Calculated properties

At the SevenNet-0 (machine-learned potential) level, PbCsI3 (space group Amm2, orthorhombic) shows an E − E(Pnma) of 32.18 meV atom⁻¹. At the GGA-PBE level, SnS (space group F-43m) shows an E − E(Pnma) of 279.0 meV atom⁻¹. According to r²SCAN, HgO (space group P3_221, trigonal) (remark: doubtful: it includes the strain energy of another functional's geometry) has an E − E(Pnma) of 3.23 meV atom⁻¹. At the rev-vdW-DF2 level, GeSe (space group P6_3/mmc, hexagonal) (remark: doubtful) shows an E − E(Pnma) of 71.86 meV atom⁻¹. At the r²SCAN level, perovskite NaSbO3 (space group Pnma, orthorhombic) (input geometry: Pna21, No. 33) shows an E − E(Pnma) of 0.00 meV atom⁻¹. At the rigid-ion Morse (force field) level, cubic SnSrO3 (space group Pm-3m, cubic) shows an E − E(Pnma) of 4.66 meV atom⁻¹. At the GGA-PBE level, TaLiO3 (space group Cmcm, orthorhombic) (remark: doubtful: it includes the strain energy of another functional's geometry) shows an E − E(Pnma) of 35.52 meV atom⁻¹. According to rigid-ion Morse (force field), ZrSrO3 (space group Cmcm, orthorhombic) has an E − E(Pnma) of 2.60 meV atom⁻¹. According to GGA-PBE, cubic PbF2 (Aea2 (Aba2) before optimization) (remark: doubtful: it includes the strain energy of another functional's geometry) has an E − E(Pnma) of -25.80 meV atom⁻¹. According to MACE-MPA-0 (machine-learned potential), beta-SnSe (remark: doubtful: it includes the strain energy of another functional's geometry) has an E − E(Pnma) of 10.86 meV atom⁻¹. According to GGA-PBE, cubic PbZrO3 (space group Pm-3m) has an E − E(Pnma) of 40.36 meV atom⁻¹. According to rSCAN, Al2SiO5 (space group Cmcm) (remark: doubtful: it includes the strain energy of another functional's geometry) has an E − E(Pnma) of 104.5 meV atom⁻¹.